* AgTiO3 (space group Cmmm): HSE06 E<sub>form</sub> -1.77 eV/atom